Computed values

Compound	Space group	Case	Theory	Result
CdSn2ZnO4	Pm	N substituting for O (next to 1 Cd and 3 Sn), 1 in 16	LDA	calculated maximum bandgap in the neighbourhood of the Fermi energy 0.221 eV; calculated HOMO-LUMO gap 0.000 eV
CoNi$_3$Al$_2$	P4mm	Ga substitutional on Al (next to 4 Co and 4 Ni), substituted fraction x = 1/8	PBEsol	unit-cell edge length a 2.795 Å; c-axis length 8.596 Å; average distance from the dopant site to its 8 nearest neighbors 2.432 Å; lattice volume change on a per-atom basis 0.093 %